{"formula": "aqueous [La(C6H5O7)(OH)(H2O)5]⁻", "case": "square antiprismatic, singlet, ligand bound by 2 carboxyl O, protonated at alcohol O; ligand, in any protonation state: citrate", "xc": "ωB97M-V/SMD//B3LYP-D4 with no outer waters", "partial charge on La from IAO population analysis [e]": 1.64, "IAO-based charge of coordinated citrate [e]": -2.37, "⟨q_IAO⟩ of the H₂O ligands [e]": 0.07, "q_IAO(OH ligand) [e]": -0.61, "partial charge on the most positive H atom from intrinsic atomic orbital analysis [e]": 0.425}